{"formula": "Zn2CdSe3", "sg": "P3m1", "xc": "DFT (PBEsol)", "calculated electronic band gap [eV]": 0.71}
{"formula": "Zn6NbY5", "sg": "Immm", "xc": "EV93", "calculated electronic band gap [eV]": 0.00}
{"formula": "BeAg2PbS4", "sg": "I-42m", "xc": "DFT-LDA", "calculated electronic band gap [eV]": 0.00}
{"formula": "6H-ZnS", "sg": "P63mc", "case": "+3% uniaxial strain along [11-20]", "experiment": "unstrained ZnS (6H, P63mc): band gap 3.84 eV", "xc": "HSE06 hybrid DFT", "calculated electronic band gap [eV]": 3.21}
{"formula": "cubic VN", "case": "under an applied pressure of 12 GPa", "experiment": "VN (NaCl type, Fm-3m) at ambient pressure: band gap 0 eV (a metal, no gap)", "xc": "r²SCAN-L", "calculated electronic band gap [eV]": 0.00}
{"formula": "Ba3FeTa2O9", "sg": "P-3m1", "xc": "r²SCAN+rVV10", "remark": "doubtful: the run may have ended in a false, metastable or unconverged electronic or spin state", "calculated electronic band gap [eV]": 0.00}
{"formula": "Fe3Mn", "sg": "P2/m", "xc": "DFT (PBEsol)", "calculated electronic band gap [eV]": 0.00}
{"formula": "ZrSiC2", "sg": "P-4m2", "xc": "DFT (PBEsol)", "calculated electronic band gap [eV]": 0.00}
{"formula": "SnMg2SiN4", "sg": "I-42m", "case": "uniaxially strained by -0.5% along [001]", "xc": "DSH", "calculated electronic band gap [eV]": 3.29}
{"formula": "tetragonal SrZrO3", "sg": "I4/mcm", "xc": "TPSSh", "calculated electronic band gap [eV]": 4.70}
{"formula": "R-phase FeBiO3", "xc": "LC-ωPBE", "calculated electronic band gap [eV]": 8.57}
{"formula": "PdO2F", "sg": "C2221", "case": "biaxial ε∥ = -3%, (010) plane", "xc": "OFR2", "calculated electronic band gap [eV]": 0.00}
{"formula": "Li2HPS4", "sg": "P1", "case": "uniaxially strained by -3% along [100]", "xc": "r²SCANh", "calculated electronic band gap [eV]": 3.56}
{"formula": "Rb2Pt3S4", "sg": "Fmmm", "xc": "HSE06@PBE", "calculated electronic band gap [eV]": 2.40}
{"formula": "Cu2Pt", "sg": "P-3m1", "xc": "HSE06 hybrid DFT", "calculated electronic band gap [eV]": 0.00}
{"formula": "SnNiAuAg", "sg": "P3m1", "xc": "HSE06 hybrid DFT", "calculated electronic band gap [eV]": 0.00}